## Cu1 Sn1 Zn1 (No. 216)
r2SCAN results
a* − b*: 15

## Au1 Cs2 O4 P1 (No. 12)
r2SCAN results
shear modulus: 8 GPa
modulus of elasticity in tension: 21 GPa

## Ag2 Cd3 Hg1 O24 Sr4 V6 (No. 15)
HSE06 results
calculated minimum direct band gap: 3.68 eV

## Cs2SnI6 double perovskite, (111) surface plane
r2SCAN results
surface energy σ: 0.07 J/m^2